Simulation summary

PBE run on La2ScAlO6 (#87), +3% biaxial strain in the (001) plane finished: cell volume per atom = 12.8 Å^3/atom